At the HSE12 level, Cd3HgTl4Cl4 (cadmium mercury thallium chloride) (I-42m) shows a cell volume per atom of 31.3 Å^3/atom.

At the PBEsol level, ordered Sc0.75In0.25N (Pmmm) (-2.4% isotropic strain within the (010) plane) shows a lowest ω_opt(Γ) (< 0 if imaginary) of 147.2 cm-1.

At the r2SCAN level, SnSi5 (tin silicide) (Imm2) shows a cell volume per atom of 22.2 Å^3/atom.

According to r2SCAN, the Zr-Co-Ni compound Zr2CoNi (P2_1/m) (+1% isotropic strain within the (001) plane) has a longest Co–X distance (X = first-shell neighbor) of 2.807 Å and a relative change in the (001) interplanar spacing of -1.407 %.